When a single nickel atom substituted into the copper lattice 2.1 Å beneath the (111) face is calculated with BEEF-vdW on rescaled rev-vdW-DF2 geometries (remark: the same calculation in rev-vdW-DF2 missed its lab check on pure metals), the E_f(Ni_Cu) referenced to solid Cu and FM bulk Ni is -0.01 eV and the E_segr from a like site at 4.1 Å depth to this site (negative if exothermic) is 0.05 eV. We ran DFT (r2SCAN) on wurtzite AlN alloyed with Mg and Ti at 8.33% and 8.33% of the cation sites, respectively ((0001) layer biaxially strained by -3%, one Al40Mg4Ti4N48 quasirandom cell, no configurational averaging) (remark: not checked against measurements) and found that its static dielectric tensor component ε_11 = ε_22 at constant strain (3 ∥ c) is 8.18 and its static k value along c at fixed strain is 10.07.